First-principles data

formula & symmetry & theory & frequency of the lowest Γ-point optical mode (negative values denote imaginary frequencies) [cm-1] \\
\hline
marcasite FeTe2 & Pnnm & r²SCAN & 116.4 \\
Nb$_8$Rh & I4/mmm, No. 139 & MACE-MPA-0 (machine-learned potential) & 100.7 \\